When an In atom (bonded to 5 O; to 4 O without the defect; 3.47 Å from the defect) at an O vacancy (charge +2; the missing O was bonded to 1 Ga and 2 Zn; nearest metals Zn at 2.4 Å, Ga at 2.5 Å, Zn at 2.7 Å, Zn at 3.0 Å and Zn at 3.4 Å) in amorphous In-Ga-Zn-O (In:Ga:Zn = 5:1:3) is calculated with LAK on r²SCAN geometries (remark: such values missed their lab check, which had only other elements; a learned potential made the glass; includes a lasting rearrangement of the glass; the sign means little, as η is near 1), the indium-115 quadrupolar coupling C_Q is -254 MHz.
We ran DFT-r2SCAN on an In atom (bonded to 6 O; 3.95 Å from the defect) at interstitial H (charge -1; as H on metal; nearest metals In at 1.8 Å, Zn at 2.1 Å, In at 2.6 Å, Zn at 2.8 Å and In at 3.0 Å) in amorphous In-Ga-Zn-O (In:Ga:Zn = 4:1:1) (remark: such values missed their lab check, which had only other elements; a learned potential made the glass; usually not the lowest form at this charge) and found that its indium-115 quadrupolar coupling C_Q is 156 MHz and its electric field gradient asymmetry parameter is 0.68.
We ran LAK on r²SCAN geometries on an In atom (with a share of the trapped electrons; neighbours O at 2.09, 2.14, 2.26 and 2.62 Å; nearest metal Ga at 2.63 Å; 2.09 Å from the defect) at an O vacancy holding one H (charge -1; as H on metal; the missing O was bonded to 2 In, 1 Ga and 1 Zn; nearest metals In at 2.1 Å, Zn at 2.1 Å, Ga at 2.1 Å, In at 2.2 Å and Zn at 3.3 Å) in amorphous In-Ga-Zn-O (In:Ga:Zn = 2:1:3) (remark: such values missed their lab check, which had only other elements; a learned potential made the glass; metals trap two of the electrons, and in HSE06 such forms are almost never as stable as charge +1; includes a lasting rearrangement of the glass; the sign means little, as η is near 1) and found that its indium-115 quadrupolar coupling C_Q is -330 MHz and its electric field gradient asymmetry parameter is 0.91.
When an In atom (bonded to 6 O at 2.03 to 2.61 Å) in amorphous In-Ga-Zn-O (In:Ga:Zn = 3:2:1) (pristine, quenched model 1) is calculated with HSE06 on r²SCAN geometries (remark: such values missed their lab check, which had only other elements; a learned potential made the glass), the indium-115 quadrupolar coupling C_Q is -371 MHz.
When an In atom (bonded to 5 O; 3.93 Å from the defect) at an O vacancy holding one H (charge -1; as H on metal; the missing O was bonded to 1 In and 2 Ga; nearest metals Ga at 1.5 Å, Zn at 1.6 Å, Zn at 2.3 Å, Ga at 2.5 Å and Ga at 3.0 Å) in amorphous-phase InGaZnO₄ is calculated with LAK on r²SCAN geometries (remark: such values missed their lab check, which had only other elements; a learned potential made the glass; metals trap two of the electrons, and in HSE06 such forms are almost never as stable as charge +1), the indium-115 quadrupolar coupling C_Q is 209 MHz.
When an In atom (with a share of the trapped electrons; neighbours O at 2.14, 2.27, 2.34 and 2.42 Å; nearest metal Zn at 2.84 Å; 1.57 Å from the defect) at an O vacancy holding one H (charge -1; as H on metal; the missing O was bonded to 2 In and 2 Zn; nearest metals In at 1.6 Å, In at 1.9 Å, In at 2.5 Å, Zn at 2.5 Å and Zn at 2.8 Å) in amorphous In-Ga-Zn oxide (In:Ga:Zn = 5:1:6) is calculated with HSE06 on r²SCAN geometries (remark: such values missed their lab check, which had only other elements; a learned potential made the glass; it may ionize in a larger cell; metals trap two of the electrons, and in HSE06 such forms are almost never as stable as charge +1; includes a lasting rearrangement of the glass), the indium-115 quadrupolar coupling C_Q is -231 MHz and the electric field gradient asymmetry parameter is 0.72.
We ran DFT-r2SCAN on an In atom (bonded to 5 O; 3.98 Å from the defect) at interstitial H (charge +1; as a hydroxyl; nearest metals Ga at 2.7 Å, In at 2.8 Å, In at 2.8 Å, In at 2.8 Å and Zn at 2.9 Å) in amorphous In-Ga-Zn-O (In:Ga:Zn = 3:1:2) (remark: such values missed their lab check, which had only other elements; a learned potential made the glass; includes a lasting rearrangement of the glass) and found that its indium-115 quadrupolar coupling C_Q is -181 MHz and its electric field gradient asymmetry parameter is 0.39.
When an In atom (bonded to 6 O at 2.14 to 2.25 Å) in amorphous indium-gallium oxide (3:1 In:Ga) (pristine, quenched model 1) is calculated with LAK on r²SCAN geometries (remark: such values missed their lab check, which had only other elements; a learned potential made the glass), the indium-115 quadrupolar coupling C_Q is 164 MHz.
We ran DFT-r2SCAN on an In atom (bonded to 6 O; 3.08 Å from the defect) at interstitial H (charge +1; as a hydroxyl; nearest metals Ga at 2.4 Å, In at 2.7 Å, Ga at 3.0 Å, Ga at 3.0 Å and In at 3.1 Å) in amorphous In-Ga oxide (In:Ga = 1:1) (remark: such values missed their lab check, which had only other elements; a learned potential made the glass) and found that its indium-115 quadrupolar coupling C_Q is 175 MHz and its electric field gradient asymmetry parameter is 0.89.
We ran HSE06 on r²SCAN geometries on an In atom (bonded to 5 O; 2.78 Å from the defect) at an O vacancy holding one H (charge -1; as H on metal; the missing O was bonded to 1 In, 1 Ga and 1 Zn; nearest metals Zn at 1.8 Å, In at 1.8 Å, In at 2.8 Å, In at 2.9 Å and Ga at 3.1 Å) in amorphous In-Ga-Zn-O (In:Ga:Zn = 4:2:3) (remark: such values missed their lab check, which had only other elements; a learned potential made the glass; metals trap two of the electrons, and in HSE06 such forms are almost never as stable as charge +1) and found that its indium-115 quadrupolar coupling C_Q is 371 MHz.
When an In atom (bonded to 5 O; 2.62 Å from the defect) at interstitial H (charge -1; as a hydroxyl; nearest metals In at 2.6 Å, In at 2.6 Å, In at 2.8 Å, In at 2.9 Å and In at 3.0 Å) in amorphous In-Ga-Zn oxide (In:Ga:Zn = 10:1:1) is calculated with DFT-r2SCAN (remark: such values missed their lab check, which had only other elements; a learned potential made the glass; it may ionize in a larger cell; metals trap two of the electrons, and in HSE06 such forms are almost never as stable as charge +1; includes a lasting rearrangement of the glass), the indium-115 quadrupolar coupling C_Q is 261 MHz and the electric field gradient asymmetry parameter is 0.66.
We ran r²SCAN with semicore states on an In atom (bonded to 6 O at 2.11 to 2.27 Å) in amorphous In-Ga-Zn-O (In:Ga:Zn = 2:2:1) (pristine, quenched model 5) (remark: such values missed their lab check, which had only other elements; a learned potential made the glass) and found that its indium-115 quadrupolar coupling C_Q is -139 MHz.